r²SCAN gives O_{Ge} in α-Ge (at the experimental lattice parameters, charge state -2) a Bader charge of Ge (mean over 2 atoms 2.0 Å from the defect's centre) of 0.60 e, a Bader charge of Ge (one atom 2.4 Å from the defect's centre) of 0.11 e, a Bader charge of Ge (one atom 2.5 Å from the defect's centre) of 0.08 e, a Bader charge of Ge (mean over 2 atoms 3.6 Å from the defect's centre) of -0.02 e, a Bader charge of Ge (mean over 2 atoms 3.7 Å from the defect's centre) of -0.03 e and a Bader charge of Ge (mean over 3 atoms 3.8 Å from the defect's centre) of -0.01 e.
r²SCAN predicts that F_{O} in hexagonal GeO2 (charge -1, atom: Ge with 3 O at 1.79 to 1.86 Å, 1 F at 1.88 Å and 1 Ge at 2.48 Å, 1.3 Å from the defect) has a Bader charge of Ge (ground state) of 2.14 e and a change in the Bader charge of Ge (from the perfect crystal) of -0.38 e.
r²SCAN on r²SCAN+rVV10 geometries gives a Ge atom (bonded to 2 Cl) of gaseous germanium dichloride (GeCl2) (free molecule) a Bader charge of Ge (ground state) of 1.09 e and a Bader charge of Ge (with the core hole, counting its charge) of 1.45 e.
r²SCAN predicts that Ge_Ta in a-Ru50Ta50 (unweighted average over sites) (remark: a learned potential made the glass) has a Bader charge of Ge of -0.30 e, a Bader volume of Ge of 15.5 Å³, a magnetic moment of Ge of 0.0 μB and a distance from Ge to its nearest atom of 2.52 Å.
r²SCAN predicts that Ge replacing Cu at the peak of the γ-surface path for a 1/2[1-10] displacement on (110) in Cu [Fm-3m] has a Bader charge of Ge (on the site nearest the fault plane) of -0.01 e, a distance from Ge to its nearest atom (on the site nearest the fault plane) of 2.343 Å, a Bader charge of Ge (far from the fault) of -0.04 e, a distance from Ge to its nearest atom (far from the fault) of 2.551 Å and a relaxation volume (far from the fault) of 3.5 Å³.
r²SCAN on r²SCAN+rVV10 geometries predicts that a surface Ge atom (bonded to Cl and 3 Si; 2.1 Å below the surface's top heavy atom) of Si0.5Ge0.5(100)-(2×1) with the dangling bond of every dimer atom saturated by one Cl (remark: one random arrangement of the alloy) has a Bader charge of Ge (ground state) of 0.24 e and a Bader charge of Ge (with the core hole, counting its charge) of -0.31 e.
r²SCAN gives Ge_{C} in TaC [Fm-3m] a Bader charge of Ge of -1.18 e, a magnetic moment of Ge of 0.0 μB, a relaxation volume of 12.8 Å³ and a shortest Ge-Ta distance of 2.43 Å.
r²SCAN (VASP) predicts that Ge substituting for Si at an extrinsic stacking fault (ESF) on (111) in Si [Fd-3m] (net charge 0 e) has a Bader charge of Ge (on the site nearest the fault plane) of -0.4 e, a shortest Ge-Si distance (on the site nearest the fault plane) of 2.386 Å, a displacement of Ge off its site (on the site nearest the fault plane) of 0.00 Å, a Bader charge of Ge (far from the fault) of -0.4 e, a shortest Ge-Si distance (far from the fault) of 2.391 Å and a displacement of Ge off its site (far from the fault) of 0.00 Å.
r²SCAN (VASP) gives Ge substituting for Al at an intrinsic stacking fault (ISF) on (111) in AlP [F-43m] (net charge +1 e) a Bader charge of Ge (on the site nearest the fault plane) of 0.7 e, a shortest Ge-P distance (on the site nearest the fault plane) of 2.353 Å, a displacement of Ge off its site (on the site nearest the fault plane) of 0.01 Å, a Bader charge of Ge (far from the fault) of 0.7 e, a shortest Ge-P distance (far from the fault) of 2.355 Å and a displacement of Ge off its site (far from the fault) of 0.00 Å.
r²SCAN gives Ge interstitial in hydrogenated amorphous silicon carbonitride (a-SiCN:H, 39 at.% H) (charge state q = +2, lowest-energy site per supercell, averaged over supercells) (remark: the glass is a bond-switching model) a Bader charge of Ge of 0.97 e and a net spin moment of 0 μB.
r²SCAN gives Ge_Ti in a-TiN (unweighted average over sites) (remark: a learned potential made the glass) a Bader charge of Ge of 1.12 e, a Bader volume of Ge of 13.0 Å³, a magnetic moment of Ge of 0.0 μB and a distance from Ge to its nearest atom of 1.93 Å.
r²SCAN gives Ge_i in a-SiN:H ([H] = 20 at.%) (charge state q = +1, lowest-energy site per supercell, averaged over supercells) (remark: the glass is a bond-switching model; the guest binds to a flaw of the glass in some cells) a Bader charge of Ge of 0.65 e and a net spin moment of 1 μB.
r²SCAN gives Ge_{Sc} in Al3Sc [Pm-3m] a Bader charge of Ge of -0.88 e, a magnetic moment of Ge of 0.0 μB, a relaxation volume of 1.7 Å³ and a shortest Ge-Al distance of 2.84 Å.
r²SCAN gives Ge_Ta in a-Ta4N5 (unweighted average over sites) (remark: a learned potential made the glass) a Bader charge of Ge of 1.04 e, a Bader volume of Ge of 13.3 Å³, a magnetic moment of Ge of 0.0 μB and a distance from Ge to its nearest atom of 1.88 Å.
r²SCAN predicts that interstitial Ge in organosilicate glass (SiCOH) with a CH3/Si ratio of 2/3 (charge state q = +2, lowest-energy site per supercell, averaged over supercells) (remark: the glass is a bond-switching model) has a Bader charge of Ge of 1.43 e and a net spin moment of 0 μB.
r²SCAN gives Ge substituting for Ni at the (112) antiphase boundary in NiAl [Pm-3m] (1/2[11-1] translation across the fault plane) a Bader charge of Ge (on the site nearest the fault plane) of -1.17 e, a distance from Ge to its nearest atom (on the site nearest the fault plane) of 2.365 Å, a Bader charge of Ge (far from the fault) of -1.65 e, a distance from Ge to its nearest atom (far from the fault) of 2.574 Å and a relaxation volume (far from the fault) of 7.3 Å³.
r²SCAN predicts that C on O's site next to Ge on Al's site in alpha-Al2O3 [R-3c] (charge -1, atom: Ge with 1 C at 1.78 Å and 5 O at 1.90 to 2.16 Å, part of the defect) has a Bader charge of Ge (ground state) of 2.08 e.
r²SCAN predicts that Ge on Ru's site at the top of the slip by 1/3[-12-10] on (10-10) in Ru [P63/mmc] has a Bader charge of Ge (on the site nearest the fault plane) of 0.18 e, a distance from Ge to its nearest atom (on the site nearest the fault plane) of 2.522 Å, a Bader charge of Ge (far from the fault) of 0.18 e, a distance from Ge to its nearest atom (far from the fault) of 2.663 Å and a relaxation volume (far from the fault) of 1.0 Å³.
r²SCAN (VASP) predicts that Ge substituting for Ga at an intrinsic stacking fault (ISF) on (111) in GaAs [F-43m] (net charge +1 e) has a Bader charge of Ge (on the site nearest the fault plane) of 0.5 e, a shortest Ge-As distance (on the site nearest the fault plane) of 2.460 Å, a displacement of Ge off its site (on the site nearest the fault plane) of 0.00 Å, a Bader charge of Ge (far from the fault) of 0.5 e, a shortest Ge-As distance (far from the fault) of 2.460 Å and a displacement of Ge off its site (far from the fault) of 0.01 Å.
r²SCAN predicts that Si-site Ge at a (001) planar stacking fault (SF) in TiSi2 [Fddd] (shift vector 1/4[110], axes chosen so that b is shortest, a intermediate and c longest) has a Bader charge of Ge (on the site nearest the fault plane) of -0.65 e, a distance from Ge to its nearest atom (on the site nearest the fault plane) of 2.571 Å, a Bader charge of Ge (far from the fault) of -0.65 e, a distance from Ge to its nearest atom (far from the fault) of 2.561 Å and a relaxation volume (far from the fault) of 2.5 Å³.
r²SCAN gives Ge on Ni's site in NiSi [Pnma] a Bader charge of Ge of -0.17 e, a magnetic moment of Ge of 0.0 μB, a relaxation volume of 9.8 Å³, a shortest Ge-Si distance of 2.44 Å and a shortest Ge-Ni distance of 2.58 Å.
r²SCAN predicts that the Ge_{Si}-S_{O} associate in quartz (SiO2) [P3221] (charge 0, atom: Ge with 3 O at 1.74 to 1.75 Å and 1 S at 2.14 Å, part of the defect) has a Bader charge of Ge (ground state) of 2.30 e.
r²SCAN gives the Ge_{Zr}-F_{i} associate in monoclinic ZrO2 [P21/c] (charge -1, on the O site with 3 Zr at 2.05 to 2.16 Å, atom: Ge with 5 O at 1.81 to 2.28 Å, part of the defect) a Bader charge of Ge (ground state) of 2.45 e.
r²SCAN (VASP) gives substitutional Ge solute on the B site at a coherent (111) twin boundary in BP [F-43m] (rotational twin, charge state +1) a Bader charge of Ge (on the site nearest the fault plane) of 0.6 e, a shortest Ge-P distance (on the site nearest the fault plane) of 2.206 Å, a displacement of Ge off its site (on the site nearest the fault plane) of 0.01 Å, a Bader charge of Ge (far from the fault) of 0.6 e, a shortest Ge-P distance (far from the fault) of 2.204 Å and a displacement of Ge off its site (far from the fault) of 0.01 Å.
r²SCAN (VASP) gives Ge substituting for P at an intrinsic stacking fault (ISF) on (111) in GaP [F-43m] (net charge -1 e) a Bader charge of Ge (on the site nearest the fault plane) of -0.4 e, a shortest Ge-Ga distance (on the site nearest the fault plane) of 2.373 Å, a displacement of Ge off its site (on the site nearest the fault plane) of 0.01 Å, a Bader charge of Ge (far from the fault) of -0.4 e, a shortest Ge-Ga distance (far from the fault) of 2.369 Å and a displacement of Ge off its site (far from the fault) of 0.00 Å.